tetragonal PbTiO₃ (100) on an InGaSb₂ (001) [zincblende (100)] substrate by r2SCAN+rVV10 with HSE06 band edges -> valence offset (film less substrate) -2.81 eV, conduction offset (film less substrate) -0.06 eV
W (110) bonded to ZrO₂ (101) (tetragonal zirconia structure) by r2SCAN+rVV10 -> spacing 1.52 Å